Computed values

cation-deficient wurtzite Zn0.67Mg0.33O with 2.08% of cation sites vacant to compensate Ga on 4.17% of cation sites, σ = 0, single SQS configuration, Zn29Mg16Ga2O48 by HSE06 (remark: not checked against measurements) → static dielectric tensor component ε11 = ε22 at constant strain (3 ∥ c) 7.10, low-frequency dielectric constant for E ∥ c, clamped cell 8.44
amorphous Ga-Zn oxide (Ga:Zn = 5:1), O atom (bonded to 1 Ga and 2 Zn; 3.21 Å from the defect) at an O vacancy holding one H (charge +1; as H on metal; the missing O was bonded to 2 Ga and 1 Zn; nearest metals Ga at 1.8 Å, Ga at 2.2 Å, Zn at 2.4 Å, Ga at 2.9 Å and Ga at 3.1 Å) by r2SCAN (remark: such values missed their lab check; a learned potential made the glass) → ¹⁷O quadrupolar coupling constant C_Q 4.92 MHz, ηQ 0.48
molybdenum (space group Im-3m, No. 229), pair of substitutional tungsten (replacing molybdenum) and interstitial oxygen atoms, supercell of 108 sites, pair distance 3.79 Å, 1 shared host neighbour, O with 4 neighbouring Mo by RPBE on rescaled r2SCAN geometries (remark: not checked against measurements) → binding energy (positive for attraction) -0.003 eV
monoclinic zirconia, oxygen-site selenium, O sublattice position coordinated by 4 Zr atoms, mean separation 2.21 Å, total spin magnetization 0 μB (charge state +6), 1 μB (charge state +5), metastable state of the +6 defect by HSE06 (remark: it has rearranged away from the named sites; one charge is never the lowest (negative U); an unsure charge correction; such energies were too low in their lab check) → classical (Franck-Condon) emission energy for radiative electron capture at charge +6 1.29 eV
(101)-oriented alpha-cristobalite SiO2 with 4.9 Q3 Si-OH surface sites per nm², band of the O-H stretch of OH bonded to Ge (one mode per cell) at the reacting site before the step Ge-O-H* + HfCl4 → Ge-O-HfCl3* + HCl (earlier: GeCl4 binds at O-H and loses Cl as HCl, then H2O replaces the grafted group's Cl with OH, releasing HCl (three times)), 1.6 nm² supercell by r2SCAN+rVV10 → d_avg of the bonds involved in the stretching mode 0.963 Å, axial component of the bond's Cartesian interatomic force constant 49.7 eV/Å²
aminated m-HfO2(001) surface with bridging NH2 and bridging OH coverages of 3.8 and 3.8 nm⁻², respectively, surface O atom (bonded to H and 2 Hf; accepting an H bond from O; 0.3 Å below the adsorbate-free surface's top heavy atom) beside reacted Cl2 (split into Cl (on Hf) and Cl (on N)), coverage = 0.95/nm2 by r2SCAN ΔSCF on r2SCAN+rVV10 geometries (remark: its lab check passed, but had no case like this; the surface is metastable, as it has a lower form; other products may be lower) → O 1s core ionization energy (relative to the vacuum level of the surface with no adsorbate, calibrated using one experimental peak) 536.48 eV, XPS chemical shift of O 1s from the substrate component 1.77 eV, ΔBE_initial(O 1s) vs. substrate peak 0.87 eV, ΔBE_final(O 1s) vs. substrate peak 0.90 eV
(110)-oriented germanium in which every top surface atom carries one H atom, etch step (*Ge)(*GeH)Ge(OH)2 + H2O(g) → (*GeH)Ge(OH)3 + *GeH (H2O breaking the Ge-Ge back bond; once the site has reacted with 1 H2O), 1.36 nm² supercell by r2SCAN+rVV10 (remark: its k-points omit Γ, so the gap may be too wide) → vacuum-aligned HOMO level of the starting slab -5.01 eV, energy of the lowest unoccupied state of the initial slab, referenced to vacuum -2.98 eV
gaseous InCl2(OCH2CF3), name: dichloro(2,2,2-trifluoroethoxo)indium by binary-encounter-Bethe (BEB) theory on Hartree-Fock orbitals with an ωB97M-V threshold (remark: this method missed its lab check) → peak total electron-impact ionisation cross-section 16.4 Å²
attack of HF on Sn(CH3)2(OH)-OSn(OH)2CH3 (a cluster representing a tin-oxo resist) that breaks the Sn–O bond in water, 1 M etchant, 3 more waters treated explicitly, bond from the metal to the incoming group forms first by ωB97M-V/SMD//B3LYP-D4 (remark: this method missed its lab check; no saddle was found, so a constrained structure stands in for it; includes the metal's uptake of water; the metal may hold too few waters; forms with a further bridge, which can be much lower, were left out) → electronic energy of the third transition state relative to the separated reactants (Sn-O forms and Sn-O breaks) -71.5 kJ/mol
16-formula-unit rock-salt MgO supercell with 2 Sc_Mg and 1 V_Mg, lowest-total-energy arrangement found, relaxed lattice and positions, Fmm2 by DD-PBE0 on r2SCAN+rVV10 geometries (remark: not checked against measurements) → theoretical bandgap energy 7.73 eV
splitting of surface-bound Si3H8 into surface-bound SiH3SiH2SiH2 and one hydrogen adatom on the Si termination of C54-TiSi2(111) precovered with N(CH3)2 at an areal density of 3.7 nm⁻², 1.36 nm² surface supercell by optB88-vdW//rev-vdW-DF2 (remark: the same calculation in rev-vdW-DF2 missed its lab check on clean surfaces' barriers; the surface itself rearranges; the layer rearranges into a higher form than its reference, and a lower one may exist; it binds differently on the clean surface) → difference in gas-referenced transition-state energy between the covered and clean surfaces (covered − clean) 1.01 eV
amorphous Si3N4 substrate covered with NH2 at 4.3 per nm² and NH at 4.3 per nm², etch step (*N)SiF3 + HF(g) + NH3(g) → *NH + NH3(g) + SiF4(g) (HF breaking the last Si-N back bond, with NH3 as the proton's relay; once the site has reacted with 2 HF), reaction site: Si, initial bonds to F: 1.57, 1.58 and 1.59 Å, to N: 1.68 Å, bond broken: 1.68 Å, cell area: 1.16 nm² by transition-state theory on r2SCAN+rVV10 (remark: this method missed its lab check on barriers; a higher saddle may lie on the way; a lower path may exist; its edge-sharing tetrahedra may be unusually reactive; one patch of a glass that a learned potential made; one site of one small amorphous model; the reference surface relaxed to a lower form; the surface is metastable, as it has a lower form) → log10 of the rate constant in s⁻¹ for reaction from the adsorbed state at 25 °C -26.9, log10 of the rate constant in s⁻¹ for reaction from the adsorbed state at 250 °C -10.3, log10 of the rate constant in s⁻¹ for reaction from the adsorbed state at 600 °C -1.4
copper (space group Fm-3m, No. 225), random distribution of Ti on the Cu sublattice, concentration of 2.9 per 100 host sites, no thermal vibrations, isotropic average by LDA + Kubo-Greenwood on PBEsol geometries → residual electrical resistivity 28.7 micro-ohm cm, residual electrical resistivity normalized by defect concentration 9.9 μΩ cm per % of sites
interstitial Ca atom in hydrogenated amorphous silicon containing 10 at.% hydrogen, q = +1, average of the lowest-energy sites of the cells by r2SCAN (remark: a learned potential made the glass; charge or spin leaves the guest in some cells) → N↑ − N↓ 1 μ_B
hydroxylated anatase TiO2(001), with 4.7 terminal OH per nm², intact adsorbed SiCl4, coverage 0.78 per nm² by r2SCAN on r2SCAN+rVV10 geometries (remark: the real surface's full reconstruction is left out) → change in vacuum level on adsorption (after minus before) 0.16 eV
amorphous In2O3, O atom (bonded to 3 In; 3.20 Å from the defect) at an O vacancy (charge +2; the missing O was bonded to 3 In; nearest metals In at 2.3 Å, In at 2.4 Å, In at 3.3 Å, In at 3.4 Å and In at 4.0 Å) by LAK on r2SCAN geometries (remark: such values missed their lab check; a learned potential made the glass; includes a lasting rearrangement of the glass) → ¹⁷O quadrupolar coupling constant C_Q 4.44 MHz